Simulation summary

Task: estimate the PBEsol result for rhombohedral Y₂MnSeS₃ (R3̄m, No. 166).
Answer: net spin moment 0.71 μB/atom

Task: estimate the AM05 result for a sheet of TiCl3.
Answer: net spin moment 0.25 μB/atom